Calculated properties

formula; space group; system; method; remark; result
amorphous Al2O3 film surface with an areal OH density of 7.2/nm²; -; "reaction O-H* + Mo(NtBu)2(NMe2)2 → O-Mo(NtBu)2(NMe2)* + HNMe2 (Mo(NtBu)2(NMe2)2 = bis(tert-butylimido)bis(dimethylamido)molybdenum) at a full inhibitor layer of acetylacetone (enol) (bound by Hacac + OH* → C5H7O2* + H2O; 3.6 per nm²), 1.11 nm² cell"; r2SCAN+rVV10; "not checked against measurements; a surface atom is drawn up, over an unknown barrier; one patch of a glass that a learned potential made; the slab has a lower form"; "final-state energy with products adsorbed, relative to reactants at infinite separation 0.14 eV; reaction energy between isolated reactants and isolated products -0.17 eV"
polar Pca2₁ phase of Hf0.5Zr0.5O2 with 6.25 cat.% Er and compensating vacancies on 1.56% of O sites; -; stress-free, one quasi-random Hf15Zr15Er2O63 cell, uniform polarization reversal through the tetragonal structure; HSE06 on r2SCAN+rVV10 geometries; 4f levels left out; calculated electronic band gap (at the transition state) 5.32 eV
reaction Ru(Cp)* → Ru(cyclo[CCHCHCHCH])* + H* on Ru(0001) precovered with 3.9 CN per nm²; -; 1.02 nm² cell; harmonic transition-state theory on RPBE//rev-vdW-DF2; -; "log₁₀ of the forward rate constant k_f (s⁻¹) at 200 °C -0.7; log₁₀ of the forward rate constant k_f (s⁻¹) at 300 °C 1.7; log₁₀ of the forward rate constant k_f (s⁻¹) at 400 °C 3.4; log10(k_rev/s⁻¹) at 300 °C, per site at unit coverages 6.9"
pristine TiN(100); -; "reaction Mo(PhEt)2 → C16H19Mo* + H* (by C-H scission, on the surface's metal atoms; Mo(PhEt)2 = bis(ethylbenzene)molybdenum) at a full inhibitor layer of pyridine (bound by pyridine → C5H4N* + ½ H2; 4.5 per nm²), 1.78 nm² cell"; r2SCAN+rVV10; "not checked against measurements; its electronic state is in doubt; other bonds change too; the inhibitors move aside, over an unknown barrier"; activation energy from the adsorbed state 2.67 eV
ScF3(100) at its fivefold site; -; reaction Sc* + 3 F* + 2 Ga(NMe2)3(g) → Sc vacancy + ScF(NMe2)2(g) + 2 GaF(NMe2)2(g) at a top Sc atom (originally bonded to 5 F), 1.62 nm² cell; HSE06-D3(BJ)//r2SCAN+rVV10; "r2SCAN+rVV10 missed its lab check on which materials etch; the vacancy's form may be peculiar to r2SCAN+rVV10"; overall reaction energy, normalised to the number of atoms removed 6.95 eV
cubic SiC (3C, F-43m) with 3.7% of the carbon atoms replaced by indium (1.8×10²¹ cm⁻³); -; periodic array of neutral dopants, at the undoped r2SCAN lattice, no spin-orbit coupling; TASK on r2SCAN geometries; not checked against measurements; "calculated mean energy of the second-lowest minority-spin impurity band in the gap (above the valence band edge) 2.13 eV; calculated bottom of the second-lowest minority-spin impurity band in the gap (above the valence band edge) 1.82 eV; calculated top of the second-lowest minority-spin impurity band in the gap (above the valence band edge) 2.59 eV; filling of the second-lowest minority-spin impurity band in the gap 74 %; share on In of the second-lowest minority-spin impurity band in the gap 31 %; contribution of the neighbors of In to the second-lowest minority-spin impurity band in the gap 25 %"
the gas-phase dissociative ionization e⁻ + Co(CO)(NO)(N2) → Co(CO)(N2) + NO⁺ + 2 e⁻; -; -; ωB97M-V//ωB97X-D3(BJ); "not checked against measurements; the double hybrid and the other functionals disagree; spin-contaminated"; thermodynamic threshold energy at 0 K 10.80 eV
amorphous InGaZnO_x (In/Ga/Zn molar ratio 3/2/1); -; "O atom (bonded to 3 Ga; 2.71 Å from the defect) at an O vacancy (charge 0; the missing O was bonded to 2 In and 2 Ga; nearest metals In at 2.1 Å, In at 2.1 Å, Ga at 2.1 Å, Ga at 2.4 Å and In at 3.5 Å)"; r2SCAN meta-GGA; "not checked against measurements; a learned potential made the glass; with the core hole its sign may differ"; "initial-state O 1s binding energy relative to the average for oxygen in the defect-free film 0.79 eV; O 1s binding energy shift without final-state effects, relative to the same atom in the absence of the defect 0.34 eV"
amorphous SiOₓ with x = 1.75 (modelled as Si40O70); -; one H2 molecule, at one cell's lowest site, centred 3.04 Å from the nearest atom of the undisturbed glass, closest contact H to O 2.78 Å; PBE0-D3(BJ) on r2SCAN+rVV10 geometries; "not checked against measurements; the glass is a bond-switching model"; solution energy E_sol (gas-phase reference, negative = bound) -0.15 eV
a-HfSiO4; -; one Ar atom, at one cell's lowest site, centred 2.63 Å from the nearest atom of the undisturbed glass, closest contact Ar to O 2.77 Å; PBE0-D3(BJ) on r2SCAN+rVV10 geometries; "not checked against measurements; a learned potential made the glass"; solution energy E_sol (gas-phase reference, negative = bound) 0.09 eV
amorphous InGaZnO4; -; "Ga atom (bonded to 5 O; 3.99 Å from the defect) at interstitial H (charge -1; as H on metal; nearest metals Zn at 1.7 Å, In at 1.9 Å, Zn at 2.4 Å, In at 3.1 Å and Ga at 3.5 Å)"; r2SCAN meta-GGA; "such values missed their lab check; a learned potential made the glass; usually not the lowest form at this charge"; "⁷¹Ga C_Q -26.7 MHz; EFG asymmetry parameter η 0.17"
isolated slab with 6 metal-atom layers built from bulk ferroelectric Pca21 ZrO2 in the (010) orientation; -; polar axis c, with 1 × (O replaced by 2 F) on each face per 27 Å² cell; one-shot HSE06 on r2SCAN+rVV10 orbitals and geometries; "not checked against measurements; the k-mesh can miss a band edge"; "ionisation energy (mean of both faces) 9.66 eV; electron affinity averaged over both surfaces 3.97 eV; calculated electronic band gap (counting any surface states) 5.69 eV"
orthorhombic YOsB4; No. 55; r2SCAN structure, axes c < a < b; HSE06 hybrid DFT; -; "ballistic-limit conductance per cross-sectional area, current crossing the (001) plane 0.196 ×10¹⁵ S/m²; ballistic-limit conductance per cross-sectional area, current crossing the (100) plane 0.242 ×10¹⁵ S/m²; ballistic-limit conductance per cross-sectional area, current crossing the (010) plane 0.212 ×10¹⁵ S/m²; ballistic-limit conductance per cross-sectional area, current crossing the (110) plane 0.240 ×10¹⁵ S/m²; ballistic-limit conductance per cross-sectional area, current crossing the (101) plane 0.215 ×10¹⁵ S/m²; ballistic-limit conductance per cross-sectional area, current crossing the (011) plane 0.202 ×10¹⁵ S/m²"
surface reaction RhCl(PF3)(a) → RhCl(a) + PF3(a) on Si-terminated MnP-structured RhSi(011) (axes b < a < c); -; -; r2SCAN+rVV10//rev-vdW-DF2; "the same calculation in rev-vdW-DF2 missed its lab check; a much lower path may exist"; activation barrier relative to the adsorbed reactant 1.54 eV
the gas-phase dissociation MeN=CH2 → H2CN + CH3; -; parent molecule: N-methylmethanimine; B2GP-PLYP-D3(BJ)//ωB97X-D3(BJ); not checked against measurements; ΔE_diss(0 K) 3.01 eV
Au(C5H7O2)(H2O)3²⁺ (aq); -; "square planar, singlet, ligand bound by 1 C; ligand, in any protonation state: acetylacetonate"; ωB97M-V/SMD//B3LYP-D4 with 12 explicit outer waters; -; net intrinsic atomic orbital charge of the outer-sphere water molecules 0.59 e